First-principles data

gaseous ZnI, name: zinc monoiodide by CCSD(T)//ωB97X-D3(BJ) (remark: not checked against measurements) → IE_v 8.28 eV, IP_ad 8.25 eV, adiabatic EA 2.32 eV
gaseous C2F5, name: pentafluoroethyl radical by r²SCAN-D4//ωB97X-D3(BJ) (remark: not checked against measurements) → IE_v 10.58 eV, vertical electron affinity EA_v 0.48 eV, vertical detachment energy (VDE) of the anion 2.56 eV
gaseous InMe2(dmp), name: (3-dimethylaminopropyl)dimethylindium (DADI) by PBE0-D3(BJ)//ωB97X-D3(BJ) (remark: not checked against measurements) → IE_v 7.80 eV, IP_ad 6.88 eV
gaseous TaF2Cl2, name: dichlorodifluorotantalum by CCSD(T)//ωB97X-D3(BJ) (remark: not checked against measurements) → IE_v 8.18 eV, IP_ad 7.37 eV, vertical electron affinity EA_v 1.03 eV, adiabatic EA 2.10 eV, vertical detachment energy (VDE) of the anion 2.84 eV
gaseous Ta(O)Me3, name: trimethyloxotantalum by PBE0-D3(BJ)//ωB97X-D3(BJ) (remark: not checked against measurements) → IE_v 9.98 eV, IP_ad 9.40 eV, adiabatic EA 0.15 eV, vertical detachment energy (VDE) of the anion 0.82 eV
gaseous YCp, name: (cyclopentadienyl)yttrium by PBE0-D3(BJ)//ωB97X-D3(BJ) (remark: not checked against measurements; a ground state's spin is unsure) → IE_v 5.38 eV, IP_ad 5.31 eV, vertical electron affinity EA_v 0.54 eV, adiabatic EA 0.62 eV
gaseous Al(OiPr)3, name: triisopropoxoaluminium by PBE0-D3(BJ)//ωB97X-D3(BJ) (remark: not checked against measurements) → IE_v 9.33 eV, IP_ad 8.93 eV, adiabatic EA 0.25 eV, vertical detachment energy (VDE) of the anion 1.58 eV
gaseous TaO2H, name: hydridodioxotantalum by r²SCAN-D4//ωB97X-D3(BJ) (remark: not checked against measurements) → IE_v 10.42 eV, adiabatic ionization potential with rearrangement of the cation 7.94 eV, vertical electron affinity EA_v 2.11 eV, adiabatic EA 2.21 eV, vertical detachment energy (VDE) of the anion 2.46 eV
gaseous LaCp, name: (cyclopentadienyl)lanthanum by CCSD(T)//ωB97X-D3(BJ) (remark: not checked against measurements; a ground state's spin is unsure; not a one-electron transition, so may not be a spectrum's first strong band) → IE_v 4.96 eV
gaseous AcOnBu, name: butyl acetate by B2GP-PLYP-D3(BJ)//ωB97X-D3(BJ) → IE_v 10.33 eV
gaseous BFBr, name: bromofluoroboron by r²SCAN-D4//ωB97X-D3(BJ) (remark: not checked against measurements) → IE_v 9.35 eV, vertical electron affinity EA_v 0.63 eV, adiabatic EA 1.38 eV, vertical detachment energy (VDE) of the anion 2.79 eV
gaseous FeCp2, name: bis(cyclopentadienyl)iron by r²SCAN-D4//ωB97X-D3(BJ) → IE_v 6.60 eV, IP_ad 6.50 eV
gaseous MoBr, name: molybdenum monobromide by B2GP-PLYP-D3(BJ)//ωB97X-D3(BJ) (remark: not checked against measurements; includes a large, rough spin-orbit shift) → IE_v 8.01 eV, IP_ad 7.98 eV
gaseous PbBr2, name: lead dibromide by r²SCAN-D4//ωB97X-D3(BJ) (remark: not checked against measurements) → IE_v 9.55 eV, IP_ad 9.24 eV, vertical electron affinity EA_v 1.62 eV, adiabatic EA 1.88 eV, vertical detachment energy (VDE) of the anion 1.98 eV
gaseous SeBr(NH2), name: amidobromoselenium by r²SCAN-D4//ωB97X-D3(BJ) (remark: not checked against measurements) → IE_v 8.72 eV, IP_ad 8.47 eV, vertical electron affinity EA_v 0.28 eV, adiabatic electron affinity (AEA) with the anion as a loose complex of fragments 1.87 eV, vertical detachment energy of the anion (weakly bound fragments) 3.61 eV
gaseous MnI, name: manganese monoiodide by CCSD(T)//ωB97X-D3(BJ) (remark: not checked against measurements) → IE_v 7.66 eV, IP_ad 7.62 eV, adiabatic EA 1.60 eV
gaseous GeCl2I2, name: dichlorodiiodogermane by B2GP-PLYP-D3(BJ)//ωB97X-D3(BJ) → IE_v 9.74 eV
gaseous NbOF2, name: difluorooxoniobium by ωB97M-V//ωB97X-D3(BJ) (remark: not checked against measurements) → IE_v 9.18 eV, IP_ad 8.83 eV, vertical electron affinity EA_v 1.47 eV, adiabatic EA 1.59 eV, vertical detachment energy (VDE) of the anion 1.68 eV
gaseous RuCp(dmpd), name: (cyclopentadienyl)(2,4-dimethylpentadienyl)ruthenium by PBE0-D3(BJ)//ωB97X-D3(BJ) (remark: not checked against measurements) → IE_v 6.99 eV, IP_ad 6.58 eV
gaseous CdBr2, name: cadmium dibromide by CCSD(T)//ωB97X-D3(BJ) → IE_v 10.58 eV
gaseous TiCl4(NMe3), name: tetrachloro(trimethylamine)titanium by r²SCAN-D4//ωB97X-D3(BJ) (remark: not checked against measurements) → IE_v 9.78 eV, IE_ad (cation made up of loosely associated fragments) 7.85 eV, vertical electron affinity EA_v 1.69 eV, adiabatic EA 2.21 eV, vertical detachment energy (VDE) of the anion 2.48 eV
gaseous SnH3(SiMe3), name: trihydrido(trimethylsilyl)tin by r²SCAN-D4//ωB97X-D3(BJ) (remark: not checked against measurements) → IE_v 8.88 eV, IP_ad 8.01 eV
gaseous SnMe2(CF3), name: dimethyl(trifluoromethyl)tin by ωB97M-V//ωB97X-D3(BJ) (remark: not checked against measurements) → IE_v 8.11 eV, IP_ad 7.15 eV, vertical electron affinity EA_v 1.64 eV, adiabatic EA 2.35 eV, vertical detachment energy (VDE) of the anion 2.80 eV
gaseous SeBr3, name: selenium tribromide by r²SCAN-D4//ωB97X-D3(BJ) (remark: not checked against measurements) → IE_v 8.82 eV, IP_ad 8.06 eV, vertical electron affinity EA_v 2.85 eV, adiabatic EA 3.72 eV, vertical detachment energy (VDE) of the anion 3.85 eV
gaseous SMe, name: methanethiyl radical by B2GP-PLYP-D3(BJ)//ωB97X-D3(BJ) (remark: not checked against measurements) → IE_v 9.19 eV, vertical electron affinity EA_v 1.68 eV, vertical detachment energy (VDE) of the anion 1.76 eV
gaseous AlF3(SMe2), name: (dimethyl sulfide)trifluoroaluminium by r²SCAN-D4//ωB97X-D3(BJ) (remark: not checked against measurements) → IE_v 10.63 eV, IE_ad (cation made up of loosely associated fragments) 9.43 eV, adiabatic electron affinity (AEA) with the anion as a loose complex of fragments 1.00 eV, vertical detachment energy of the anion (weakly bound fragments) 4.32 eV
gaseous In(O)Me, name: methyloxoindium by r²SCAN-D4//ωB97X-D3(BJ) (remark: not checked against measurements) → IE_v 8.78 eV, IP_ad 8.49 eV, adiabatic EA 0.88 eV, vertical detachment energy (VDE) of the anion 1.71 eV
gaseous Ni(MeCp)2, name: bis(methylcyclopentadienyl)nickel by r²SCAN-D4//ωB97X-D3(BJ) → IE_v 6.13 eV, IP_ad 5.82 eV
gaseous InCpMe, name: (cyclopentadienyl)(methyl)indium by ωB97M-V//ωB97X-D3(BJ) (remark: not checked against measurements) → IE_v 6.61 eV, IP_ad 5.78 eV, vertical electron affinity EA_v 1.04 eV, adiabatic EA with rearrangement of the anion 1.81 eV, VDE of the rearranged anion 2.48 eV
gaseous Ge(NH2), name: amidogermanium by ωB97M-V//ωB97X-D3(BJ) (remark: not checked against measurements) → IE_v 6.81 eV, IP_ad 6.76 eV, adiabatic EA 0.15 eV, vertical detachment energy (VDE) of the anion 0.45 eV
gaseous SnI2, name: tin diiodide by r²SCAN-D4//ωB97X-D3(BJ) (remark: not checked against measurements) → IE_v 8.68 eV, adiabatic ionization potential with rearrangement of the cation 8.65 eV, adiabatic EA 1.95 eV
gaseous ClO2, name: chlorine dioxide by B2GP-PLYP-D3(BJ)//ωB97X-D3(BJ) (remark: not checked against measurements) → IE_v 10.47 eV, IP_ad 10.43 eV, vertical electron affinity EA_v 1.57 eV, vertical detachment energy (VDE) of the anion 2.24 eV